Compound  Space group  Method  Calculated electronic band gap [eV]  observed
Cu2O  I41/amd  HSE06  1.37  Cu2O (Pn-3m): band gap = 2.2 eV (0 K)